We ran HSE06@PBE on a (110) film of HgTe (about 7 Å thick) and found that its electron affinity is 4.06 eV. When a neutral O vacancy (next to 1 Al) in MgAl2TiO6 (P-3m1) (40-atom cell) is calculated with r2SCAN, the largest shift of a host atom is 0.117 Å.